Calculated properties

CoCu3Mn2Pt2 [Amm2] / DFT (PBEsol) / total magnetic moment per atom 1.1 μB/atom